Simulation summary

Calculations on Ga₂Al₃AsSb₄ (space group Cm, no. 8) with LDA (remark: doubtful: it includes the strain energy of another functional's geometry) yield an E_form of -0.2 eV atom⁻¹.